1. monoclinic ZrO2 (space group P2_1/c), F-on-O substitution neighboring a vacant O site, charge 0, spin 1/2, on the O site with 4 Zr at a mean 2.21 Å and the O site with 3 Zr at a mean 2.09 Å, about C1 symmetry, nucleus: Zr with 7 O at 2.04 to 2.29 Å, 5.81 Å from the atom with the most spin: HSE06 (remark: hardly checked against measurements for such a metal; much of the isotropic part may be the PAW potential's error; the isotropic part is numerically unsure by about 3 MHz; the orbital term is left out, and may be large; the isotropic part lacks core polarization) isotropic ⁹¹Zr hyperfine coupling a -8.76 MHz